DFT results

Within PBE+D3(BJ), cubic boron antimonide is found to have a volume of 17.9 Å³ per atom. SiGe (Pmm2) was studied in LDA, where its volume equals 20.9 Å³ per atom.